Simulation summary

| crystal | case | method | remark | result |
|---|---|---|---|---|
| single oxygen vacancy with 2 extra H near the amorphous SiO₂/amorphous InGaZnO₄ heterointerface (model 2) | 0.5 Å into the amorphous SiO2 from interface 2 | HISS | one site in one model; the passivant doesn't stay bonded at the defect; includes a wider rearrangement of the stack; the same calculation in HSE06 missed its lab check | transition level above valence band of amorphous InGaZnO4 (+4/+2) 2.14 eV |
| vacant O site with 2 N occupying 2 adjacent O sites, near the amorphous Al₂O₃/amorphous InGaZnO₄ interface | 1.2 Å into the amorphous Al2O3 from interface 1 | TASK | one site in one model; one charge is only metastable; the glass itself may hold the carrier; the defect moves or rebonds away from this site; includes a wider rearrangement of the stack; an unsure charge correction; the same calculation in HSE06 missed its lab check | transition level above valence band of amorphous InGaZnO4 (+4/+3) 0.19 eV |